zinc-blende SiGe [F-43m], -0.8% biaxial strain in the (110) plane / PBE0@PBE / computed minimum direct band gap: 3.252 eV
InP, -1.5% uniaxial strain along [110] / HSE06@PBE / computed minimum direct band gap: 1.287 eV; vs experiment: unstrained InP (cubic (-43m), F-43m): band gap 1.35 eV
tetragonal AgCuCl2 [P-4m2], at 3 GPa / PBE0 / computed minimum direct band gap: 2.754 eV
wurtzite GaN [P63mc], at 2.5 GPa / GW (G0W0@PBE) / computed minimum direct band gap: 2.948 eV; vs experiment: GaN (2H, P63mc) at ambient pressure: band gap 3.44 eV (direct)
tetragonal Si2C3 [I-4m2], -1.2% uniaxial strain along [001] / HSE06 / computed minimum direct band gap: 2.500 eV
β-Mg3As2, -1% biaxial strain in the (10-10) plane / HSE06@PBE / computed minimum direct band gap: 1.661 eV; vs experiment: unstrained Mg3As2 (cubic, Ia-3): band gap 2.6 eV
K2NiF4-type HfSr2O4, +1.6% biaxial strain in the (100) plane, other dimensions held / PBE / computed minimum direct band gap: 3.835 eV
rhombohedral AlGaIn2O6 [R3] / PBE / computed minimum direct band gap: 2.039 eV